[DFT-r2SCAN] Li4Ge2S3O3 (P1): mean distance from S to its 4 nearest neighbours = 2.318 Å
[DFT-r2SCAN] Bi2In4SeS7 (Cm): mean distance from S to its 4 nearest neighbours = 2.726 Å, mean distance from Se to its 4 nearest neighbours = 2.803 Å
[DFT-PBEsol] Cd4Zn2Se3STe2 (Cm): mean distance from S to its 4 nearest neighbours = 2.494 Å, mean distance from Se to its 4 nearest neighbours = 2.612 Å